Computed values

According to PBEsol + Boltzmann transport, single C adsorbate per surface cell on the (110) surface of CsCl-type RuSi (96 Å² surface supercell) (remark: the same calculation in r2SCAN missed its lab check on pure metals; a wider cell would probably scatter more) has a non-specularity 1 − p of electron scattering (0 if specular) of 0.321, a ⟨Δρ·d⟩ per surface, average over current directions, thick film of 9.98 μΩ cm nm, a surface-scattering contribution to the resistivity–thickness product per surface, thick-film limit, current along [001] of 8.05 μΩ cm nm, a surface-scattering contribution to the resistivity–thickness product per surface, thick-film limit, current along [1-10] of 11.90 μΩ cm nm, a per-defect diffuse scattering cross section of 6.2 Å² and a Δ(ρt)/nd with nd in nm⁻² (clean surface as reference) of 1.94 μΩ cm nm.
According to r²SCAN + Boltzmann transport, Mo/Si-terminated A15 Mo3Si(100) under a thin melt-quenched SiO2 layer (38 atoms/nm² layer, averaged over 2 samples, 95 Å² surface cell) (remark: this method missed its lab check on pure metals; a learned potential made the layer) has a non-specularity 1 − p of electron scattering (0 if specular) of 0.521, a ⟨Δρ·d⟩ per surface, average over current directions, thick film of 10.40 μΩ cm nm, a single-surface contribution to Δρ·d in a thick film with current along the better-conducting of two orthogonal in-plane axes of 10.09 μΩ cm nm and a size-effect resistivity increment times thickness for each surface of a thick film, current parallel to the more resistive of two mutually perpendicular surface axes of 10.72 μΩ cm nm.
At the PBEsol + Boltzmann transport level, Si-terminated A15 Mo3Si(110) with a flat, clean surface ((1×1) slab) (remark: the same calculation in r2SCAN missed its lab check on pure metals) shows a non-specularity 1 − p of electron scattering (0 if specular) of 0.321, a ⟨Δρ·d⟩ per surface, average over current directions, thick film of 5.56 μΩ cm nm, a surface-scattering contribution to the resistivity–thickness product per surface, thick-film limit, current along [001] of 2.65 μΩ cm nm, a surface-scattering contribution to the resistivity–thickness product per surface, thick-film limit, current along [1-10] of 8.38 μΩ cm nm, a diffuse scattering fraction 1 - p before relaxation (0 for specular scattering) of 0.388 and a resistivity size-effect coefficient per surface, Δρ × t, thick-film limit, diffuse limit (p = 0) of 17.30 μΩ cm nm.
At the LAK + Boltzmann transport level, fcc Cu(111) after random deposition of 4.5 O atoms per nm² and a subsequent anneal (mean value from 2 model surfaces, 89 Å² per periodic surface cell) (remark: the same calculation in r2SCAN missed its lab check) shows a non-specularity 1 − p of electron scattering (0 if specular) of 0.755 and a dρ/d(1/t) per surface in the thick-film limit of 8.86 μΩ cm nm.